We ran r²SCAN+rVV10 on triclinic MnFeSe2I (P-1) and found that its crystallographic density Dx is 5.33 g/cm³, its E_hull (compound itself excluded from the hull) is 78 meV/atom, its crystal binding energy relative to isolated atoms is 3.60 eV atom⁻¹ and its N(EF) is 0.28 per eV per atom. When orthorhombic HoNiPb5 (Pmma) is calculated with r2SCAN meta-GGA, the E_f is -0.1 eV atom⁻¹. We ran r²SCAN+rVV10 on monoclinic Sr2YBiSe5 (C2/m) and found that its magnetic moment is 0.0 μ_B/atom. When tetragonal CdMnGeO4 (P4122) is calculated with r²SCAN+U+rVV10, the magnetic moment is 0.0 μ_B/atom. We ran r2SCAN meta-GGA on trigonal V3Mn2C4 (P-3m1) and found that its compression modulus is 244 GPa. We ran r2SCAN meta-GGA on orthorhombic Ti7B12 (Immm) and found that its E_f is -1.1 eV atom⁻¹. We ran r2SCAN meta-GGA on monoclinic Ti3MoN5 (P21) and found that its crystallographic density Dx is 5.59 g/cm³, its crystal binding energy relative to isolated atoms is 6.32 eV atom⁻¹ and its N(EF) is 0.20 per eV per atom. We ran r²SCAN+rVV10 on rhombohedral ordered In0.5Ga0.5Se (R3m) and found that its crystallographic density Dx is 5.30 g/cm³, its E_hull (compound itself excluded from the hull) is 28 meV/atom and its crystal binding energy relative to isolated atoms is 3.41 eV atom⁻¹. When orthorhombic YCoHfN3 (Pmmn) is calculated with r²SCANh, the magnetic moment is 0.0 μ_B/atom. We ran r2SCAN meta-GGA on rhombohedral ordered W0.5Mo0.5Fe (R3m) and found that its crystallographic density Dx is 12.11 g/cm³, its E_hull (compound itself excluded from the hull) is 130 meV/atom, its crystal binding energy relative to isolated atoms is 5.61 eV atom⁻¹ and its N(EF) is 0.85 per eV per atom. We ran a test of r²SCAN's magnetic order (no splitting calculated) on tetragonal Ba(O2)Cl (P-4m2) (remark: not an altermagnet) and found that its HSE06-calculated average altermagnetic (AM) splitting of opposite-spin bands is 0.000 eV. When monoclinic Ag2ZnSb (P2/m) is calculated with r²SCAN+rVV10, the crystallographic density Dx is 8.59 g/cm³, the E_hull (compound itself excluded from the hull) is 33 meV/atom, the crystal binding energy relative to isolated atoms is 2.71 eV atom⁻¹ and the N(EF) is 0.24 per eV per atom.